Compound, Space group, Theory, Result
C₁₇H₂₀AlNS, P1̄, r2SCAN+rVV10, me* at 15° from b 3.5 m0; electron effective mass at 14° from the a axis 19 m0; effective mass of electrons at an angle of 15° to the normal of the ab plane 41 m0
RbPaSe₂S, P4/mmm, r2SCAN+rVV10, mn* parallel to the (001) plane 5.6 m0; electron mass parallel to the c-axis 3.5 m0
HfGeO₄, I4₁/amd, r2SCAN, mn* parallel to the (001) plane 0.56 m0; electron mass parallel to the c-axis 0.40 m0
Li₂RhF₆, P4₂/mnm, r2SCAN, mn* parallel to the (001) plane 16 m0; electron mass parallel to the c-axis 7.7 m0
K2VBr2Cl4, I4/m, r2SCAN+U+rVV10, mn* parallel to the (001) plane 2.0 m0; electron mass parallel to the c-axis 10 m0
RaLa₃Ni₂O₈, Amm2, r2SCAN+U, effective mass of electrons along the crystallographic b axis 0.16 m0; a-axis electron effective mass 1.2 m0
Fr₂MoOF₅, I4mm, r2SCAN+U, mn* parallel to the (001) plane 9.4 m0; electron mass parallel to the c-axis 16 m0
RbKNaF₄, Cmc2₁, r2SCAN, a-axis electron effective mass 3.7 m0
Ra₄NiRe₂O₁₂, R3̄m, r2SCAN+U, mn* parallel to the (001) plane 1.6 m0; electron mass parallel to the c-axis 7.9 m0
Hf₂FeNiBi₂, I4̄2d, r2SCAN, mn* parallel to the (001) plane 0.76 m0; electron mass parallel to the c-axis 1.3 m0
Na₂SbF₅, P2₁2₁2₁, r2SCAN, a-axis electron effective mass 1.1 m0; effective mass of electrons along the crystallographic b axis 2.5 m0; electron mass parallel to the c-axis 3.2 m0
RbNa₅Be₈O₁₁, P1̄, r2SCAN, effective mass of electrons at an angle of 15° to the normal of the ab plane 0.46 m0; effective mass of electrons along the crystallographic b axis 0.64 m0; electron effective mass m* along a direction tilted 24° from the reciprocal axis a* 0.68 m0